First-principles data

* Ti_Zn-H complex near the a-HfO$_{2}$/a-InGaZn$_{4}$O$_{7}$ interface, distance from interface 1 into the amorphous InGaZn$_{4}$O$_{7}$: 2.0 Å: HSE06 (remark: one site in one model; binding against interstitial H probably comes from the glass's unlike sites, not an attraction; an unsure charge correction; not checked against measurements) binding energy versus interstitial H 5.8 Å into amorphous InGaZn$_{4}$O$_{7}$, positive if bound, E$_{F}$ at the center of the a-InGaZn$_{4}$O$_{7}$ band gap 0.56 eV